First-principles data

r²SCAN gives an O atom (bonded to 1 In, 1 Ga and 1 Zn at 1.82 to 2.11 Å) in low-density amorphous structure of InGaZnO4 at 5.53 grams per cubic centimetre (sample 8, generated by quenching, no defect introduced) (remark: such values missed their lab check; a learned potential made the glass) an electric quadrupole coupling constant C_Q of the O-17 nucleus of 5.72 MHz and an asymmetry ηQ of the quadrupole coupling tensor of 0.42.